First-principles data

| compound | system | method | remark | stable defect charge at E<sub>F</sub> − E<sub>V</sub> = 0, with E<sub>V</sub> that of In<sub>0.5</sub>Ga<sub>0.5</sub>As [e] | q(E<sub>F</sub> = E<sub>CBM</sub>), In<sub>0.5</sub>Ga<sub>0.5</sub>As [e] |
|---|---|---|---|---|---|
| an As vacancy near the interface of pseudomorphic In0.5Al0.5As on In0.5Ga0.5As(001) | 9.5 Å into the In0.5Ga0.5As from interface 2, at a site bonded to 2 Ga + 2 In | TASK | one site in one model; shallow levels aren't counted | 1 | -1 |